{"formula": "Ag", "case": "(111) surface, 16.8 Å thin film", "xc": "PBE", "mean nearest-neighbor separation [Å]": 2.920, "height difference between the highest and lowest nuclei in the film [Å]": 14.29, "shortest interatomic distance d_min [Å]": 2.918}
{"formula": "ordered Na0.5Li0.5TaO3", "sg": "R3", "xc": "LDA", "formation energy from the elements [eV/atom]": -2.99}
{"formula": "MoReS4", "sg": "Cm", "case": "sheet, 2 layers", "xc": "PBE", "workfunction [eV]": 4.43}
{"formula": "3C-SiC", "sg": "F-43m", "case": "(110) surface, 7.7 Å film, hydrogen-capped", "xc": "PBE+D3(BJ)", "remark": "doubtful: it includes the strain energy of another functional's geometry", "excess energy per unit surface area vs. the bulk and free H2 molecules [J/m^2]": 0.233}